Relaxed structures from a DFT study of interstitial C near the interface of SiO2 on the polar faces of 4H-SiC (model 3)

They can include metastable forms and reference structures, such as a clean host or a free molecule. Learned potentials proposed many of the starting structures, and made any amorphous part.

A periodic cell (C92H8O62Si119, charge -1, net moment 1 μB), relaxed in r2SCAN:
281
Lattice="11.0972 0 0 -0.4268 11.089 0 -0.2774 0.1456 26.3739" pbc="T T T"
C 4.122 4.499 0.598
C 3.271 7.486 0.574
C 0.037 0.054 0.738
C 8.028 0.791 0.664
C 5.027 1.528 0.687
C 1.957 2.186 0.739
C 10.127 3.015 0.715
C 7.132 3.767 0.667
C 1.152 5.223 0.731
C 6.31 6.711 0.747
C 5.505 9.647 0.664
C 9.295 5.97 0.779
C 0.331 8.176 0.777
C 8.507 8.985 0.809
C 2.415 10.412 0.832
Si 3.714 2.755 1.225
Si 9.769 1.266 1.264
Si 6.734 2.03 1.302
Si 0.724 3.5 1.324
Si 8.846 4.245 1.31
Si 5.848 4.984 1.297
Si 2.864 5.742 1.256
Si 8.026 7.206 1.332
Si 5.009 7.943 1.289
Si 4.188 10.887 1.274
Si -0.107 6.459 1.355
Si 2.028 8.659 1.362
Si 10.226 9.448 1.395
Si 7.17 10.186 1.36
Si 1.624 0.547 1.61
C 9.727 1.279 3.187
C 6.725 2.025 3.188
C 3.721 2.763 3.152
C 0.745 3.501 3.215
C 8.852 4.239 3.202
C 5.857 4.983 3.184
C 2.883 5.732 3.166
C -0.099 6.461 3.237
C 8.014 7.219 3.216
C 5.008 7.943 3.185
C 2.039 8.667 3.247
C 7.162 10.165 3.229
C 4.168 10.89 3.187
C 10.175 9.427 3.269
C 1.614 0.546 3.397
Si 6.3 0.302 3.842
Si 8.437 2.512 3.829
Si 5.435 3.259 3.813
Si 2.457 4.003 3.819
Si 7.575 5.477 3.83
Si 4.582 6.217 3.825
Si 6.722 8.435 3.841
Si 3.344 1.05 3.877
Si 0.309 1.795 3.896
Si 10.562 4.738 3.85
Si 1.609 6.945 3.862
Si 9.723 7.697 3.869
Si 3.742 9.171 3.853
Si 0.767 9.887 3.933
Si 8.877 10.655 3.863
C 6.3 0.3 5.732
C 8.435 2.515 5.724
C 5.442 3.259 5.71
C 2.462 4.001 5.721
C 10.568 4.741 5.74
C 7.576 5.478 5.723
C 4.588 6.218 5.72
C 6.721 8.432 5.733
C 3.741 9.176 5.746
C 3.33 1.048 5.76
C 0.318 1.788 5.772
C 1.612 6.951 5.752
C 9.717 7.696 5.755
C 0.762 9.9 5.8
C 8.868 10.65 5.751
Si 5.867 4.985 6.35
Si 1.611 0.552 6.393
Si 9.71 1.287 6.38
Si 6.723 2.027 6.351
Si 3.743 2.776 6.369
Si 0.755 3.516 6.375
Si 8.86 4.245 6.355
Si 2.889 5.722 6.371
Si -0.097 6.466 6.381
Si 8.006 7.202 6.367
Si 5.015 7.938 6.37
Si 2.042 8.671 6.402
Si 10.143 9.416 6.4
Si 7.156 10.155 6.368
Si 4.173 10.898 6.382
C 6.721 2.027 8.23
C 3.737 2.774 8.249
C 8.866 4.25 8.232
C 5.866 4.985 8.232
C 8.012 7.206 8.247
C 7.155 10.151 8.25
C 1.607 0.551 8.275
C 9.712 1.283 8.251
C 0.757 3.517 8.252
C 2.886 5.725 8.257
C -0.09 6.477 8.265
C 5.012 7.934 8.255
C 2.038 8.677 8.285
C 10.146 9.421 8.28
C 4.166 10.896 8.26
Si 10.99 0.058 8.915
Si 8.001 0.794 8.876
Si 5.013 1.54 8.887
Si 2.031 2.282 8.898
Si 10.143 3.008 8.873
Si 7.154 3.755 8.857
Si 4.159 4.494 8.896
Si 1.181 5.24 8.902
Si 9.3 5.978 8.881
Si 6.306 6.708 8.877
Si 3.307 7.44 8.92
Si 0.331 8.2 8.935
Si 8.444 8.927 8.908
Si 5.446 9.66 8.886
Si 2.462 10.404 8.914
C 7.99 0.791 10.749
C 10.139 3.001 10.741
C 7.158 3.759 10.723
C -0.112 0.065 10.808
C 5.006 1.54 10.772
C 2.024 2.284 10.782
C 4.152 4.493 10.786
C 1.175 5.242 10.792
C 9.317 5.984 10.757
C 6.313 6.708 10.754
C 3.298 7.435 10.823
C 0.34 8.216 10.846
C 8.456 8.928 10.805
C 5.445 9.653 10.765
C 2.462 10.408 10.806
Si 1.601 0.559 11.419
Si 9.672 1.296 11.419
Si 6.725 2.05 11.371
Si 3.728 2.772 11.432
Si 0.73 3.515 11.392
Si 8.872 4.248 11.351
Si 5.882 4.977 11.372
Si -0.086 6.484 11.445
Si 8.029 7.184 11.405
Si 5.022 7.921 11.391
Si 7.154 10.155 11.387
Si 4.18 10.895 11.403
Si 2.868 5.702 11.47
Si 2.053 8.698 11.494
Si 10.153 9.447 11.496
C 6.723 2.058 13.213
C 8.893 4.277 13.165
C 5.878 4.98 13.212
C 1.602 0.581 13.298
C 9.635 1.293 13.307
C 3.704 2.763 13.335
C 0.696 3.522 13.265
C -0.06 6.505 13.345
C 8.041 7.182 13.284
C 5.028 7.891 13.256
C 7.139 10.14 13.255
C 4.201 10.891 13.289
C 2.856 5.678 13.412
C 2.088 8.721 13.437
C 10.166 9.471 13.454
Si 6.331 0.359 13.821
Si 0.241 1.793 13.812
Si 6.745 8.379 13.814
Si 3.341 1.025 13.887
Si 5.459 3.274 13.908
Si 10.525 4.78 13.876
Si 7.597 5.423 13.884
Si 4.622 6.149 13.874
Si 8.376 2.657 13.967
Si 2.366 3.912 14.006
Si 1.642 6.989 14.034
Si 9.719 7.702 13.977
Si 3.865 9.162 13.98
Si 8.793 10.673 13.975
Si 0.81 9.996 14.058
O 6.456 0.486 15.447
O 0.11 1.846 15.428
O 6.723 8.248 15.434
O 3.414 0.864 15.516
O 10.44 4.932 15.51
O 4.699 6.016 15.485
H 9.68 7.654 15.458
O 2.064 3.62 15.646
C 7.484 4.791 15.598
O 4.242 9.112 15.617
O 8.49 10.652 15.616
C 7.811 3.491 15.656
O 1.725 7.141 15.682
O 1.028 10.246 15.707
Si 1.014 2.645 16.494
H 7.635 2.885 16.531
Si 5.58 8.684 16.493
Si 7.148 11.02 16.471
Si 2.409 0.18 16.584
Si 10.55 4.89 17.11
Si 4.731 6.008 17.08
Si 1.872 6.74 17.246
O 1.707 1.452 17.33
O 6.345 9.867 17.302
O 7.982 1.048 17.545
O -0.01 3.406 17.49
O 5.288 7.476 17.523
O 0.642 5.825 17.628
O 3.199 5.908 17.559
O 5.433 4.774 17.816
O 2.741 10.553 17.811
O 9.359 5.497 18.035
O 1.818 7.9 18.382
Si 7.615 1.599 18.99
O 7.032 3.1 18.997
Si 5.737 4.047 19.202
Si 9.655 6.264 19.446
O 10.521 7.654 19.446
Si 2.602 10.521 19.423
O 6.541 0.628 19.738
O 4.493 3.132 19.698
Si 0.926 8.223 19.703
O 9.002 1.593 19.827
O 1.176 9.832 19.849
O 3.851 9.598 19.924
O 8.21 6.678 20.027
O 3.083 0.912 20.095
O 6.041 5.17 20.331
O 10.433 5.167 20.381
O 5.889 7.833 20.502
Si 3.865 2.14 20.811
Si 6.797 6.523 20.772
Si 4.794 8.899 21.036
O 1.389 7.607 21.147
Si 6.289 0.556 21.346
Si 9.049 1.69 21.426
O 5.031 1.487 21.734
O 2.931 3.005 21.806
Si 10.358 4.486 21.838
O 5.598 10.108 21.784
O 9.39 3.194 21.867
O 10.146 0.676 22.03
O 7.612 1.2 22.029
O 3.836 8.088 22.047
O 2.789 5.666 22.097
Si 2.48 7.25 22.284
O 7.118 6.369 22.363
O 0.692 4.104 22.46
Si 2.293 4.225 22.64
O 9.668 5.563 22.807
O 8.732 9.641 23.252
Si 8.263 5.995 23.427
Si 9.505 11.054 23.454
O 2.02 7.584 23.845
O -0.123 10.995 24.119
O 2.699 4.186 24.227
O 8.662 7.281 24.305
Si 8.052 8.741 24.415
O 9.041 0.831 24.48
O 7.771 4.912 24.496
O 6.446 8.616 24.517
O 5.278 4.128 24.602
O 7.147 2.431 24.658
O 3.957 9.114 24.675
O 5.964 11.104 24.658
O 4.085 6.405 24.751
Si 3.169 7.729 25.037
Si 3.919 4.823 25.107
Si 7.595 0.993 25.187
Si 6.759 3.878 25.19
Si 5.382 9.676 25.183
Si 0.825 0.388 25.56
O 1.362 1.964 25.691
O 8.537 9.44 25.782
O 1.751 10.548 25.78
H 4.757 1.656 25.962
H 9.882 3.184 25.99
H 0.823 5.363 26.005
H 6.051 6.853 26.026
H 9.052 6.13 26.064
H 0.053 8.334 26.053

A periodic cell (C92H8O62Si119, charge -1, net moment 1 μB), relaxed in r2SCAN:
281
Lattice="11.0972 0 0 -0.4268 11.089 0 -0.2774 0.1456 26.3739" pbc="T T T"
C 4.123 4.51 0.594
C 3.27 7.497 0.574
C 0.036 0.065 0.736
C 8.027 0.801 0.663
C 5.027 1.538 0.686
C 1.957 2.196 0.738
C 10.127 3.025 0.715
C 7.134 3.778 0.665
C 1.152 5.233 0.73
C 6.31 6.722 0.745
C 5.505 9.658 0.664
C 9.296 5.98 0.779
C 0.33 8.186 0.776
C 8.505 8.997 0.808
C 2.413 10.423 0.829
Si 3.714 2.765 1.223
Si 9.768 1.276 1.264
Si 6.735 2.041 1.3
Si 0.724 3.51 1.323
Si 8.847 4.255 1.31
Si 5.848 4.995 1.294
Si 2.864 5.752 1.254
Si 8.027 7.217 1.331
Si 5.009 7.953 1.288
Si 4.187 10.897 1.272
Si -0.107 6.469 1.355
Si 2.027 8.669 1.361
Si 10.226 9.458 1.394
Si 7.169 10.197 1.361
Si 1.623 0.557 1.608
C 9.727 1.288 3.186
C 6.725 2.034 3.187
C 3.721 2.772 3.151
C 0.745 3.51 3.215
C 8.852 4.248 3.202
C 5.858 4.992 3.182
C 2.884 5.741 3.164
C -0.098 6.471 3.236
C 8.014 7.228 3.215
C 5.008 7.952 3.184
C 2.039 8.676 3.246
C 7.162 10.175 3.229
C 4.168 10.9 3.186
C 10.174 9.437 3.269
C 1.613 0.555 3.396
Si 6.299 0.311 3.841
Si 8.437 2.521 3.828
Si 5.435 3.268 3.812
Si 2.458 4.011 3.819
Si 10.562 4.747 3.85
Si 7.575 5.486 3.829
Si 4.583 6.226 3.823
Si 6.721 8.444 3.84
Si 3.343 1.06 3.876
Si 0.309 1.804 3.896
Si 1.61 6.954 3.861
Si 9.724 7.706 3.868
Si 3.742 9.18 3.852
Si 0.767 9.896 3.932
Si 8.877 10.664 3.863
C 6.3 0.308 5.731
C 8.435 2.522 5.724
C 5.442 3.267 5.71
C 2.463 4.009 5.721
C 10.569 4.749 5.74
C 7.576 5.486 5.722
C 4.588 6.226 5.719
C 6.721 8.44 5.731
C 3.742 9.184 5.745
C 3.331 1.056 5.76
C 0.319 1.796 5.772
C 1.613 6.959 5.75
C 9.718 7.703 5.755
C 0.762 9.908 5.799
C 8.868 10.658 5.751
Si 5.867 4.993 6.349
Si 1.611 0.56 6.392
Si 9.71 1.295 6.38
Si 6.724 2.035 6.351
Si 3.744 2.784 6.369
Si 0.755 3.524 6.375
Si 8.86 4.253 6.354
Si 2.89 5.729 6.371
Si -0.095 6.474 6.38
Si 8.005 7.21 6.365
Si 5.016 7.945 6.37
Si 2.043 8.678 6.401
Si 10.144 9.424 6.399
Si 7.155 10.162 6.366
Si 4.173 10.905 6.381
C 6.722 2.033 8.23
C 3.738 2.781 8.249
C 8.866 4.258 8.231
C 5.866 4.992 8.232
C 8.01 7.213 8.244
C 7.155 10.157 8.248
C 1.607 0.557 8.275
C 9.712 1.291 8.252
C 0.758 3.523 8.254
C 2.888 5.731 8.258
C -0.088 6.483 8.263
C 5.013 7.939 8.255
C 2.039 8.683 8.284
C 10.147 9.428 8.28
C 4.167 10.902 8.259
Si 10.99 0.065 8.915
Si 8.002 0.799 8.874
Si 5.013 1.546 8.884
Si 2.033 2.288 8.898
Si 10.142 3.017 8.874
Si 7.154 3.763 8.857
Si 4.161 4.501 8.899
Si 1.183 5.246 8.904
Si 9.3 5.989 8.877
Si 6.307 6.712 8.88
Si 3.308 7.446 8.921
Si 0.332 8.206 8.933
Si 8.444 8.932 8.907
Si 5.447 9.664 8.885
Si 2.462 10.41 8.911
C 7.992 0.791 10.749
C 10.14 3.009 10.745
C 7.16 3.763 10.722
C 9.318 5.995 10.747
C -0.112 0.071 10.811
C 5.006 1.544 10.768
C 2.026 2.288 10.781
C 4.157 4.499 10.793
C 1.18 5.249 10.796
C 6.315 6.709 10.758
C 3.3 7.439 10.825
C 0.341 8.222 10.844
C 8.456 8.931 10.801
C 5.445 9.654 10.765
C 2.462 10.412 10.803
Si 8.874 4.264 11.344
Si 1.603 0.563 11.418
Si 9.673 1.3 11.415
Si 6.724 2.049 11.362
Si 3.731 2.775 11.433
Si 0.734 3.521 11.392
Si 5.89 4.977 11.385
Si -0.087 6.49 11.443
Si 8.03 7.187 11.411
Si 5.025 7.921 11.395
Si 7.155 10.153 11.388
Si 4.179 10.897 11.399
Si 2.874 5.707 11.477
Si 2.052 8.702 11.49
Si 10.15 9.449 11.495
C 6.724 2.039 13.201
C 8.903 4.277 13.155
C 5.894 4.965 13.23
C 1.601 0.581 13.297
C 9.638 1.291 13.31
C 3.709 2.759 13.335
C 0.705 3.523 13.263
C -0.058 6.507 13.341
C 8.044 7.171 13.288
C 5.031 7.883 13.262
C 7.14 10.129 13.257
C 4.198 10.887 13.279
C 2.868 5.679 13.432
C 2.087 8.722 13.431
C 10.164 9.471 13.454
Si 6.328 0.345 13.819
Si 0.246 1.797 13.816
Si 6.75 8.367 13.823
Si 3.342 1.021 13.884
Si 8.383 2.632 13.901
Si 5.466 3.254 13.908
Si 10.532 4.781 13.869
Si 7.619 5.388 13.942
Si 4.639 6.14 13.891
Si 2.374 3.909 14.01
Si 1.64 6.993 14.03
Si 9.717 7.699 13.975
Si 3.863 9.162 13.97
Si 8.788 10.668 13.98
Si 0.807 9.995 14.054
O 6.426 0.453 15.442
O 0.11 1.859 15.429
O 6.705 8.217 15.448
O 3.412 0.859 15.512
O 10.468 4.918 15.505
O 4.784 5.991 15.508
H 9.683 7.647 15.457
C 7.956 3.207 15.607
O 2.077 3.615 15.648
C 7.638 4.515 15.648
O 4.229 9.121 15.605
O 8.48 10.661 15.613
O 1.706 7.162 15.679
O 1.023 10.244 15.703
Si 1.021 2.647 16.498
Si 5.565 8.715 16.49
Si 7.144 11.057 16.474
Si 2.406 0.176 16.578
H 7.295 5.007 16.551
Si 10.536 4.875 17.108
Si 4.673 6.054 17.101
Si 1.826 6.759 17.242
O 1.708 1.447 17.327
O 6.346 9.881 17.295
O 0.02 3.416 17.508
O 3.143 5.898 17.532
O 5.217 7.525 17.532
O 8.01 1.023 17.582
O 0.59 5.859 17.628
O 5.437 4.858 17.84
O 2.734 10.547 17.807
O 9.332 5.488 18.023
O 1.802 7.906 18.388
Si 7.616 1.653 18.974
O 7.02 3.152 18.976
Si 5.723 4.078 19.211
Si 9.639 6.261 19.437
Si 2.591 10.531 19.419
O 10.505 7.653 19.451
O 6.533 0.692 19.736
O 4.473 3.158 19.676
Si 0.908 8.233 19.709
O 8.988 1.675 19.841
O 1.163 9.842 19.848
O 3.84 9.61 19.92
O 8.188 6.671 20.009
O 3.074 0.927 20.081
O 6.013 5.185 20.36
O 10.412 5.159 20.369
O 5.885 7.854 20.507
Si 3.851 2.161 20.793
Si 6.784 6.539 20.781
Si 4.789 8.925 21.035
O 1.377 7.621 21.151
Si 6.28 0.595 21.337
Si 9.032 1.727 21.439
O 5.015 1.52 21.726
O 2.913 3.029 21.782
Si 10.352 4.509 21.842
O 5.59 10.142 21.769
O 9.384 3.22 21.917
O 10.127 0.696 22.025
O 7.597 1.231 22.039
O 3.828 8.116 22.048
O 2.795 5.69 22.093
Si 2.477 7.271 22.285
O 7.12 6.396 22.369
O 0.691 4.141 22.462
Si 2.293 4.248 22.632
O 9.673 5.611 22.792
O 8.732 9.653 23.252
Si 8.268 6.016 23.429
Si 9.499 11.071 23.448
O 2.016 7.6 23.847
O -0.127 11.015 24.113
O 2.709 4.197 24.216
O 8.656 7.295 24.32
Si 8.049 8.758 24.416
O 9.037 0.842 24.48
O 7.788 4.915 24.486
O 6.443 8.632 24.513
O 5.288 4.156 24.597
O 7.141 2.441 24.659
O 4.082 6.421 24.749
O 3.953 9.128 24.676
O 5.958 11.117 24.659
Si 3.166 7.744 25.037
Si 3.922 4.838 25.102
Si 7.591 1.004 25.187
Si 6.766 3.893 25.186
Si 5.379 9.689 25.183
Si 0.822 0.4 25.556
O 1.361 1.976 25.69
O 8.531 9.459 25.783
O 1.748 10.559 25.778
H 4.757 1.666 25.961
H 9.882 3.194 25.99
H 0.822 5.373 26.005
H 6.051 6.865 26.024
H 9.053 6.139 26.065
H 0.052 8.343 26.052

A periodic cell (C92H8O62Si119, charge -1, net moment 1 μB), relaxed in r2SCAN:
281
Lattice="11.0972 0 0 -0.4268 11.089 0 -0.2774 0.1456 26.3739" pbc="T T T"
C 4.12 4.502 0.598
C 3.273 7.488 0.58
C 0.037 0.055 0.735
C 8.03 0.794 0.662
C 5.027 1.529 0.688
C 1.958 2.187 0.74
C 10.128 3.015 0.716
C 7.13 3.768 0.668
C 1.154 5.223 0.732
C 6.312 6.712 0.747
C 5.509 9.65 0.666
C 9.297 5.969 0.777
C 0.333 8.175 0.778
C 8.509 8.988 0.807
C 2.414 10.412 0.828
Si 3.715 2.755 1.227
Si 9.771 1.266 1.266
Si 6.735 2.03 1.303
Si 0.725 3.5 1.326
Si 8.847 4.245 1.31
Si 5.848 4.986 1.298
Si 2.864 5.743 1.26
Si 8.029 7.207 1.331
Si 5.012 7.944 1.292
Si 4.188 10.887 1.274
Si -0.105 6.458 1.357
Si 2.028 8.66 1.365
Si 10.229 9.448 1.396
Si 7.173 10.188 1.361
Si 1.625 0.546 1.609
C 9.73 1.276 3.187
C 6.727 2.021 3.188
C 3.723 2.761 3.153
C 0.747 3.498 3.217
C 8.854 4.236 3.202
C 5.859 4.98 3.184
C 2.884 5.73 3.169
C -0.097 6.458 3.238
C 8.017 7.216 3.215
C 5.01 7.94 3.187
C 2.04 8.664 3.249
C 7.165 10.163 3.229
C 4.169 10.887 3.186
C 10.178 9.424 3.27
C 1.615 0.542 3.397
Si 6.301 0.297 3.842
Si 8.44 2.508 3.83
Si 5.437 3.255 3.814
Si 2.459 3.999 3.822
Si 7.577 5.474 3.83
Si 4.584 6.214 3.826
Si 6.725 8.43 3.841
Si 3.345 1.047 3.877
Si 0.312 1.791 3.898
Si 10.565 4.734 3.853
Si 1.61 6.942 3.865
Si 9.726 7.693 3.87
Si 3.744 9.168 3.855
Si 0.768 9.884 3.936
Si 8.88 10.651 3.864
C 6.304 0.291 5.732
C 8.438 2.508 5.724
C 5.444 3.253 5.71
C 2.465 3.994 5.724
C 10.573 4.734 5.744
C 7.58 5.471 5.723
C 4.59 6.212 5.72
C 6.724 8.421 5.731
C 3.743 9.171 5.747
C 3.334 1.041 5.76
C 0.323 1.782 5.774
C 1.613 6.946 5.755
C 9.721 7.689 5.756
C 0.764 9.896 5.804
C 8.871 10.643 5.752
Si 6.725 2.02 6.349
Si 1.616 0.549 6.398
Si 9.715 1.28 6.38
Si 3.746 2.768 6.37
Si 0.76 3.508 6.383
Si 8.864 4.238 6.357
Si 5.87 4.978 6.351
Si 2.89 5.715 6.372
Si -0.095 6.458 6.386
Si 8.011 7.193 6.367
Si 5.017 7.931 6.369
Si 2.044 8.665 6.406
Si 10.145 9.408 6.404
Si 7.159 10.142 6.365
Si 4.176 10.892 6.384
C 9.718 1.272 8.249
C 6.724 2.016 8.225
C 3.741 2.763 8.249
C 8.872 4.24 8.232
C 5.869 4.975 8.235
C 8.019 7.192 8.246
C 7.159 10.13 8.244
C 1.614 0.547 8.281
C 0.765 3.505 8.265
C 2.887 5.716 8.257
C -0.09 6.465 8.271
C 5.013 7.926 8.251
C 2.041 8.668 8.289
C 10.148 9.408 8.284
C 4.17 10.889 8.262
Si 8.003 0.774 8.858
Si 5.017 1.533 8.891
Si 2.045 2.275 8.919
Si 10.146 2.998 8.878
Si 7.164 3.741 8.854
Si 4.156 4.481 8.891
Si 1.184 5.231 8.91
Si 9.301 5.964 8.893
Si 6.312 6.704 8.87
Si 3.31 7.43 8.921
Si 0.333 8.187 8.94
Si 8.447 8.907 8.916
Si 5.448 9.649 8.885
Si 2.464 10.397 8.917
Si 10.572 11.133 8.915
C 7.992 0.755 10.712
C 10.146 2.983 10.746
C 7.171 3.743 10.718
C 6.32 6.708 10.739
C 5.015 1.535 10.78
C 2.049 2.28 10.821
C 4.146 4.481 10.777
C 1.177 5.235 10.798
C 9.318 5.962 10.779
C 3.3 7.423 10.826
C 8.458 8.895 10.822
C 5.442 9.639 10.764
C 2.464 10.401 10.807
C -0.526 11.134 10.8
C 0.342 8.199 10.851
Si 5.877 4.977 11.311
Si 1.607 0.551 11.435
Si 9.668 1.262 11.387
Si 6.753 2.015 11.353
Si 0.736 3.509 11.408
Si 8.885 4.222 11.373
Si 8.026 7.148 11.442
Si 5.024 7.909 11.391
Si 7.154 10.13 11.384
Si 4.179 10.888 11.403
Si 3.765 2.773 11.483
Si 2.869 5.69 11.476
Si -0.082 6.47 11.463
Si 2.054 8.691 11.489
Si 10.156 9.43 11.5
C 5.854 4.988 13.112
C 9.602 1.24 13.211
C 6.772 1.997 13.176
C 8.922 4.244 13.204
C 1.617 0.579 13.323
C 0.707 3.516 13.272
C 5.024 7.875 13.261
C 7.132 10.095 13.253
C 4.196 10.881 13.284
C 3.793 2.781 13.449
C 2.856 5.667 13.431
C -0.051 6.495 13.371
C 8.027 7.106 13.356
C 2.087 8.721 13.423
C 10.161 9.447 13.455
Si 6.334 0.334 13.787
Si 0.185 1.754 13.768
Si 6.741 8.342 13.836
Si 3.365 1.028 13.921
Si 5.665 3.311 13.926
Si 10.532 4.776 13.908
Si 7.522 5.254 13.918
Si 4.625 6.128 13.855
Si 8.784 10.66 13.948
Si 2.37 3.89 14.046
Si 1.655 6.997 14.03
Si 9.716 7.681 14.001
Si 3.859 9.16 13.965
Si 8.395 2.641 14.083
Si 0.803 9.986 14.055
C 7.076 3.809 15.145
O 6.43 0.496 15.415
O 3.413 0.851 15.547
C 10.704 2.061 15.473
O 9.393 2.437 15.539
O 4.787 5.956 15.477
H 9.706 7.669 15.484
O 6.694 8.218 15.463
O 10.322 4.972 15.551
O 4.223 9.133 15.604
O 8.461 10.643 15.597
O 2.004 3.593 15.67
O 1.787 7.214 15.672
O 1.001 10.237 15.707
H 7.117 3.779 16.228
Si 7.127 11.056 16.445
Si 5.549 8.721 16.49
Si 2.356 0.196 16.575
Si 0.872 2.72 16.564
Si 10.524 5.001 17.145
Si 4.668 6.043 17.07
Si 1.862 6.833 17.242
O 1.583 1.446 17.268
O 6.329 9.898 17.289
O 7.902 1.127 17.493
O 3.135 5.89 17.518
O 5.192 7.519 17.515
O 0.526 6.07 17.572
O 0.088 3.615 17.672
O 5.467 4.856 17.798
O 2.693 10.602 17.819
O 9.294 5.579 18.046
O 1.873 7.944 18.43
Si 7.593 1.654 18.952
O 7.04 3.173 18.98
Si 5.743 4.114 19.195
Si 2.584 10.584 19.428
Si 9.634 6.355 19.454
O 10.517 7.735 19.451
O 6.509 0.702 19.715
O 4.491 3.205 19.673
Si 0.93 8.278 19.722
O 8.986 1.601 19.782
O 3.842 9.673 19.924
O 1.169 9.886 19.874
O 3.07 0.986 20.075
O 8.199 6.776 20.052
O 6.041 5.239 20.319
O 10.422 5.251 20.367
O 5.866 7.896 20.507
Si 3.859 2.21 20.789
Si 6.781 6.594 20.785
Si 4.777 8.97 21.04
O 1.371 7.653 21.168
Si 6.279 0.624 21.325
Si 9.054 1.709 21.381
O 5.024 1.56 21.715
O 2.924 3.072 21.78
O 9.428 3.211 21.796
Si 10.353 4.53 21.806
O 5.59 10.179 21.775
O 10.131 0.683 22.005
O 7.61 1.261 21.998
O 2.808 5.723 22.092
O 3.816 8.164 22.05
Si 2.476 7.301 22.293
O 0.692 4.182 22.436
O 7.089 6.417 22.374
Si 2.292 4.285 22.627
O 9.624 5.563 22.791
O 8.737 9.653 23.247
Si 8.236 6.016 23.429
Si 9.502 11.072 23.438
O 2.021 7.607 23.859
O -0.125 11.022 24.106
O 2.687 4.221 24.215
O 8.666 7.294 24.304
Si 8.058 8.756 24.413
O 9.036 0.842 24.466
O 7.735 4.94 24.496
O 6.451 8.632 24.512
O 5.262 4.118 24.604
O 7.153 2.444 24.656
O 3.961 9.122 24.683
O 5.96 11.117 24.66
O 4.089 6.415 24.753
Si 3.173 7.739 25.047
Si 3.912 4.833 25.108
Si 7.596 1.003 25.186
Si 6.746 3.884 25.192
Si 5.386 9.686 25.187
Si 0.823 0.394 25.555
O 1.365 1.968 25.692
O 8.541 9.451 25.782
O 1.746 10.549 25.776
H 4.757 1.657 25.963
H 9.885 3.183 25.991
H 0.826 5.362 26.007
H 6.052 6.855 26.026
H 9.056 6.129 26.063
H 0.056 8.332 26.054
